DFT results

amorphous In-Ga-O with In:Ga = 2:1, In atom (with a share of the trapped electrons; neighbours O at 2.12, 2.23, 2.28 and 2.43 Å; nearest metal Ga at 2.96 Å; 1.72 Å from the defect) at an O vacancy (charge 0; the missing O was bonded to 2 In and 1 Ga; nearest metals In at 1.7 Å, Ga at 1.9 Å, In at 2.4 Å, In at 3.4 Å and In at 3.4 Å) by r2SCAN (remark: not checked against measurements; a learned potential made the glass; it may ionize in a larger cell; with the core hole its sign may differ) → initial-state In 1s core-level binding energy shift relative to the In average in the defect-free film 0.23 eV, initial-state indium 1s core-electron binding energy minus that of the same atom without the defect 0.12 eV
amorphous In-Zn-O with In:Zn = 2:1, In atom (bonded to 6 O; 2.75 Å from the defect) (the lower in shift of 2 such) at interstitial H (charge -1; as a hydroxyl; nearest metals In at 2.4 Å, In at 2.7 Å, In at 2.7 Å, In at 2.8 Å and Zn at 2.8 Å) by r2SCAN (remark: not checked against measurements; a learned potential made the glass; the structure isn't a minimum in HSE06; it may ionize in a larger cell; metals trap two of the electrons, and in HSE06 such forms are almost never as stable as charge +1; without the cell's charged background, about 0.2 eV higher per unit of positive charge; with the core hole its sign may differ) → initial-state In 1s core-level binding energy shift relative to the In average in the defect-free film -0.24 eV, initial-state indium 1s core-electron binding energy minus that of the same atom without the defect -0.08 eV
the reaction Rh(cod)(Cp)* → Rh(cyclo[CH2CH2CHCHCH2CHCHCH])(Cp)* + H* on Rh(100), cod: 1,5-cyclooctadiene by r2SCAN+rVV10//rev-vdW-DF2 (remark: the same calculation in rev-vdW-DF2 missed its lab check) → forward activation barrier from the adsorbed reactant 1.12 eV, TS energy vs. gas-phase reactant -1.28 eV
the aqueous cleavage of the Si-O bond of Si(OH)F2-OSiH3 (a cluster model of SiO2) by two HF, 3 further explicit waters, etchant at 1 mol/L, its parts already together, associative path by ωB97M-V/SMD//B3LYP-D4 (remark: this method missed its lab check) → ΔEel(separated reactants → reactant complex) -34.3 kJ mol⁻¹
gas-phase ligand-exchange TS for Ta(CH₃)₃Cl₂ + SiCl(CH₃)₃ → Ta(CH₃)₂Cl₃ + Si(CH₃)₄, singlet pathway by ωB97X-D3(BJ) → length of the Ta-C bond being cleaved 2.24 Å, Mayer bond order of the breaking Ta–C bond 0.78, length of the Si-Cl bond being cleaved 2.43 Å, Mayer bond order of the breaking Si–Cl bond 0.56, d(Ta–Cl) of the forming bond 2.58 Å, MBO(Ta···Cl) for the bond being formed 0.53
S/Mo(100) at a coverage of 7.6 atoms/nm², recoil ejection of S from the surface, outward normal impulse on an outermost sulfur atom bound to the surface via 5 molybdenum neighbors, 0.79 nm² simulation cell at 0 K by r2SCAN molecular dynamics (remark: this method missed its lab check on differences between elements' cohesive energies) → threshold recoil energy 5.71 eV, threshold recoil energy divided by the unrelaxed removal energy 1.03
a-Ga₂O₃, Ga atom (neighbours O at 1.82, 1.97, 2.06 and 2.09 Å; H at 1.57 Å; nearest metal Ga at 3.12 Å; 1.57 Å from the defect) at an O vacancy holding one H (charge -1; as H on metal; the missing O was bonded to 3 Ga; nearest metals Ga at 1.4 Å, Ga at 1.7 Å, Ga at 2.1 Å, Ga at 3.1 Å and Ga at 3.5 Å) by r2SCAN (remark: not checked against measurements; a learned potential made the glass; metals trap two of the electrons; without the cell's charged background, about 0.2 eV higher per unit of positive charge; with the core hole its sign may differ) → initial-state Ga 1s core-level binding energy shift relative to the Ga average in the defect-free film -0.41 eV, initial-state gallium 1s core-electron binding energy minus that of the same atom without the defect -0.13 eV
unsupported 6-cation-layer Hf₀.₅Zr₀.₅O₂ (100) slab cleaved from the antipolar Pbca phase, indexed using lattice parameters 10.0, 5.2 and 5.1 Å, Hf planes alternating with Zr planes, 1 additional peroxidic O per 27 Å² on each of the two surfaces by r2SCAN+rVV10 (remark: the same calculation in HSE06 missed its lab check; the k-mesh can miss a band edge) → ionization energy (IE) from the bulk VBM to the mean vacuum level of the two faces 7.83 eV
amorphous In-Ga-Zn oxide (In:Ga:Zn = 2:3:1), Zn atom (bonded to 5 O; 2.85 Å from the defect) at interstitial H (charge +1; as a hydroxyl; nearest metals Ga at 2.4 Å, Ga at 2.5 Å, Ga at 2.6 Å, In at 2.8 Å and Zn at 2.8 Å) by r2SCAN (remark: such values missed their lab check; a learned potential made the glass; the sign means little, as η is near 1) → C_Q(⁶⁷Zn) 12.3 MHz, quadrupole asymmetry parameter η 0.97
bare Ir(111), band of the bend of CH bonded to two C, Ir and Pt (mixed with the rock of CH2 bonded to C and Ir; the 5th highest in wavenumber of 5 such; 3 modes per cell) at the reacting site after the step Pt(MeCp)Me3 → C9H15Pt* + H* (Pt(MeCp)Me3 dissociates at a C-H bond of the ring's methyl), 1.0 nm² cell by r2SCAN+rVV10 (remark: the product may have lower forms) → proportion of the band due to the named motion 54 %
titanium monosilicide [Pnma, no. 62], Mn_Si by optB86b-vdW on r2SCAN geometries → Mn magnetic moment 1.20 μ_B
a free-standing (-111) film of 6 cation layers cut from monoclinic (P21/c) ZrO2, bare, doped with 1 Nb for Zr and 1 N for O per 44 Å² cell, dopants in the outermost cation layer by r2SCAN+rVV10 (remark: not checked against measurements) → Nb solution energy with monoclinic NbON as source and monoclinic ZrO₂ as sink 0.109 eV per Nb, doping-induced change in the vacuum level difference (dopant-side surface minus opposite surface) -0.15 eV
alpha-quartz germanium dioxide [P3₁21, no. 152], Pt interstitial migration, path: the lowest for long-range travel along one line, charge 0 by HSE06 (remark: a rival form or path lies close; not checked against measurements) → ΔP_min, lowest principal value of the transition-state elastic dipole tensor less the orientational average of the ground-state one (P > 0 for expansion) -4.9 eV, intermediate principal value of the saddle-point elastic dipole tensor relative to the orientation-averaged ground state (positive = expansive) 0.0 eV, highest principal value of the activation elastic dipole tensor (saddle point minus orientation-averaged ground state, positive for expansion) 3.8 eV
Ru-for-Ti substitutional defect at the coincidence heterointerface between C54 TiSi₂(001) and bcc Ta(110), 1.18 nm²/solute atom, surface cells 6:15, twist θ = 10.7°, ε(Ta) = 1.6% and 0.2%, a < b < c by PBEsol (remark: the same calculation in r2SCAN missed its lab check; an idealized interface, with no sites tried inside the Ta; the conductor would break within itself first) → Rice-Wang embrittlement energy per solute atom, signed negative for embrittlers and positive for cohesion enhancers, solute ending up on the TiSi₂ fracture surface 0.15 eV
fluorosilicate glass (SiOF) with 7% F (modelled as Si36F8O68), reaction Si-F + H2S → Si-SH + HF of one molecule with one Si-F bond, at one 1.58 Å bond picked for a low transition state and for a low product, with the attacked Si bonded to 1 F and 3 O, and the leaving F to 1 Si by r2SCAN on r2SCAN+rVV10 geometries (remark: not checked against measurements; the glass is a bond-switching model) → relative energy ΔE of the reactant complex (free gas + empty glass = 0) -0.16 eV
WC [P-6m2], Bi migration by the vacancy mechanism, on W's site, paired with a vacancy of W by r2SCAN (remark: not checked against measurements; activation energies built on it missed their lab check) → activation energy for migration within the (001) plane 4.62 eV, upper bound on the 3D migration barrier 4.82 eV, E_saddle,max (solute hops) − E_min (solute–vacancy pair) 1.35 eV